First-principles data

| Crystal | Symmetry | Theory | 450 nm reflectance [%] | 550 nm reflectance [%] | 633 nm reflectance [%] | 650 nm reflectance [%] |
|---|---|---|---|---|---|---|
| V4CrCo | P4/mmm | r2SCAN | 56 | 58 | 59 | 60 |
| Ca3MgAu3 | Cmcm | r2SCAN | 66 | 65 | 69 | 70 |
| MgAgZn | Immm | r2SCAN | 74 | 70 | 69 | 71 |
| Sc8As4PS3 | R-3m | r2SCAN | 34 | 33 | 30 | 30 |
| BaAu3Ga2 | Cmcm | r2SCAN | 50 | 54 | 56 | 56 |
| YPd2In2 | P21/m | r2SCAN | 48 | 49 | 52 | 54 |
| Y3RhSn3Ge2 | P-62m | r2SCAN | 50 | 53 | 57 | 56 |
| Ca6Au5Zn | Immm | r2SCAN | 40 | 46 | 71 | 74 |